First-principles data

ThPtAl3 (I4mm) by r²SCAN → rigidity modulus 63 GPa, elastic modulus (E) 161 GPa
Ba3Bi2O (Cmcm) by r2SCAN+rVV10 → rigidity modulus 19 GPa, elastic modulus (E) 47 GPa